Calculated properties

polar orthorhombic Hf₀.₅Zr₀.₅O₂ (space group 29) with cation-site Lu at 6.25% and compensating O vacancies on 1.56% of the O sublattice, (111) thin film under 0% epitaxial strain, equal biaxial, one Hf₁₅Zr₁₅Lu₂O₆₃ SQS supercell, single-domain, Cartesian 1 along the longest lattice vector of the polar cell, 3 along +P with fluorite as the zero of polarization by r2SCAN+rVV10 (remark: not checked against measurements) => C44 87 GPa, C55 84 GPa, C66 120 GPa
polar orthorhombic (Pca21) HfO₂ with Sn on 6.25% of the cation sites, (111) thin film under 0% epitaxial strain, equal biaxial, one Hf₃₀Sn₂O₆₄ SQS supercell, single-domain, Cartesian 1 along the longest lattice vector of the polar cell, 3 along +P with fluorite as the zero of polarization by PBEsol (remark: not checked against measurements) => C44 91 GPa, C55 87 GPa, C66 130 GPa
polar orthorhombic ZrO₂ (space group 29) with cation-site Gd at 6.25% and compensating O vacancies on 1.56% of the O sublattice, (001) thin film under +1% epitaxial strain, equal biaxial, one Zr₃₀Gd₂O₆₃ SQS supercell, single-domain, Cartesian 1 along the longest lattice vector of the polar cell, 3 along +P with fluorite as the zero of polarization by LDA (remark: not checked against measurements) => C44 74 GPa, C55 75 GPa, C66 106 GPa
polar orthorhombic (Pca2_1) Hf₀.₅Zr₀.₅O₂, Gd on 12.5% of cation sites, Ce on 6.25% of cation sites, compensating O vacancies on 3.12% of O sites, unstressed, one Hf₁₃Zr₁₃Gd₄Ce₂O₆₂ special quasi-random structure, single-domain, long axis labelled 1, positive 3 along the polarization relative to the fluorite parent phase by r2SCAN+rVV10 (remark: not checked against measurements; the polar phase is strongly distorted; a more distorted form of the stress-free polar phase is lower) => C44 70 GPa, C55 56 GPa, C66 72 GPa
polar orthorhombic (Pca21) Hf₀.₅Zr₀.₅O₂ with Ti on 25% of the cation sites, unstressed, one Hf₁₂Zr₁₂Ti₈O₆₄ special quasi-random structure, single-domain, long axis labelled 1, positive 3 along the polarization relative to the fluorite parent phase by PBEsol (remark: not checked against measurements) => C44 75 GPa, C55 60 GPa, C66 108 GPa
polar orthorhombic Hf₀.₅Zr₀.₅O₂ (space group 29) with cation-site Mn at 3.12% and compensating O vacancies on 1.56% of the O sublattice, unstressed, one Zr₁₆Hf₁₅MnO₆₃ special quasi-random structure, single-domain, long axis labelled 1, positive 3 along the polarization relative to the fluorite parent phase by HSE06 (remark: not checked against measurements) => C44 87 GPa, C55 79 GPa, C66 118 GPa
polar orthorhombic (Pca21) Hf0.5Zr0.5O2 with Sr on 6.25% of the cation sites and compensating vacancies on 3.12% of the O sites, (111) film at -2% biaxial strain, one quasi-random Hf15Zr15Sr2O62 cell, single domain, axis 1 the long one and 3 along the polarization as counted from fluorite by r2SCAN (remark: not checked against measurements) => C44 81 GPa, C55 73 GPa, C66 95 GPa
polar orthorhombic ZrO₂ (space group 29) with cation-site Be at 6.25% and compensating O vacancies on 3.12% of the O sublattice, unstressed, one Zr₃₀Be₂O₆₂ special quasi-random structure, single-domain, long axis labelled 1, positive 3 along the polarization relative to the fluorite parent phase by LDA (remark: not checked against measurements) => C44 70 GPa, C55 76 GPa, C66 106 GPa
polar orthorhombic (Pca21) HfO₂ with Ba on 3.12% of the cation sites and Nb on 6.25% of the cation sites, unstressed, one Hf₂₉Nb₂BaO₆₄ special quasi-random structure, single-domain, long axis labelled 1, positive 3 along the polarization relative to the fluorite parent phase by HSE06 (remark: not checked against measurements) => C44 91 GPa, C55 82 GPa, C66 124 GPa
polar orthorhombic (Pca2_1) Hf₀.₅Zr₀.₅O₂, Gd on 3.12% of cation sites, Sc on 3.12% of cation sites, compensating O vacancies on 1.56% of O sites, unstressed, one Hf₁₅Zr₁₅GdScO₆₃ special quasi-random structure, single-domain, long axis labelled 1, positive 3 along the polarization relative to the fluorite parent phase by r2SCAN+rVV10 (remark: not checked against measurements) => C44 87 GPa, C55 84 GPa, C66 119 GPa
Pca2₁ HfO₂ with 12.5% Y on cation sites and 6.25% F on anion sites, unstressed, one Hf₂₈Y₄O₆₀F₄ special quasi-random structure, single-domain, long axis labelled 1, positive 3 along the polarization relative to the fluorite parent phase by PBEsol (remark: not checked against measurements) => C44 82 GPa, C55 84 GPa, C66 117 GPa
polar orthorhombic HfO₂ (Pca2₁) with N on 3.12% of anion sites, charge-compensated by vacancies on 1.56% of O sites, monodomain (001) epilayer, biaxial strain ε∥ = +2%, Hf₃₂O₆₁N₂ cell, longest lattice axis as 1, direction of P from the fluorite parent as 3 by PBEsol (remark: not checked against measurements) => C44 82 GPa, C55 72 GPa, C66 104 GPa
polar orthorhombic Hf₀.₅Zr₀.₅O₂ (space group 29) with cation-site Er at 6.25% and compensating O vacancies on 1.56% of the O sublattice, (111) thin film under -2% epitaxial strain, equal biaxial, one Hf₁₅Zr₁₅Er₂O₆₃ SQS supercell, single-domain, Cartesian 1 along the longest lattice vector of the polar cell, 3 along +P with fluorite as the zero of polarization by r2SCAN+rVV10 (remark: not checked against measurements) => C44 88 GPa, C55 89 GPa, C66 126 GPa
polar orthorhombic (Pca21) ZrO2, (001) film at +3% biaxial strain, single domain, axis 1 the long one and 3 along the polarization as counted from fluorite by r2SCAN (remark: not checked against measurements) => C44 76 GPa, C55 36 GPa, C66 75 GPa
polar orthorhombic (Pca21) Hf₀.₅Zr₀.₅O₂ with Sc on 3.12% of the cation sites and Ta on 3.12% of the cation sites, unstressed, one Hf₁₅Zr₁₅ScTaO₆₄ special quasi-random structure, single-domain, long axis labelled 1, positive 3 along the polarization relative to the fluorite parent phase by r2SCAN (remark: not checked against measurements) => C44 91 GPa, C55 87 GPa, C66 128 GPa
polar orthorhombic ZrO₂ (space group 29) with cation-site Ca at 3.12% and compensating O vacancies on 1.56% of the O sublattice, (111) thin film under -1% epitaxial strain, equal biaxial, one Zr₃₁CaO₆₃ SQS supercell, single-domain, Cartesian 1 along the longest lattice vector of the polar cell, 3 along +P with fluorite as the zero of polarization by LDA (remark: not checked against measurements) => C44 83 GPa, C55 87 GPa, C66 121 GPa